r²SCAN+U gives niobium vanadium oxide (NbV2O6) [C2/m, No. 12] a formation energy of -2.70 eV atom⁻¹.
r²SCAN gives MgF2 (magnesium difluoride) [Cmcm, No. 63] a formation energy of -3.67 eV atom⁻¹. In experiments on MgF2 (P42/mnm), the formation enthalpy is -1124.2 kJ/mol (298 K).
r²SCAN+rVV10 gives ScAg2SbO5 [C2, No. 5] a formation energy of -1.71 eV atom⁻¹.
r²SCAN+rVV10 gives gallium tungsten nitride (Ga2WN4) [R-3, No. 148] a formation energy of -0.51 eV atom⁻¹.
HSE gives VAl2La2SrO9 [I4/mmm, No. 139] a formation energy of -3.23 eV atom⁻¹.
r²SCAN+rVV10 gives CTeO5 [P-1] a formation energy of -1.03 eV atom⁻¹.
r²SCAN predicts that copper scandium oxide (CuSc3O5) [P63/mmc, No. 194] has a formation energy of -3.20 eV atom⁻¹.
HSE predicts that FeBiSiO5 [C2/c, No. 15] has a formation energy of -1.97 eV atom⁻¹.
r²SCAN gives Cr4CH2 [Pbam, No. 55] a formation energy of 0.04 eV atom⁻¹.
r²SCAN predicts that Mo4Nb4Sr3Na2K3O24 [P-43m, No. 215] has a formation energy of -2.65 eV atom⁻¹.
r²SCAN+rVV10 predicts that SnOHBr [I-4, No. 82] has a formation energy of -1.06 eV atom⁻¹.
r²SCAN predicts that NaCaNb3W3O18 [P-3m1] has a formation energy of -2.57 eV atom⁻¹.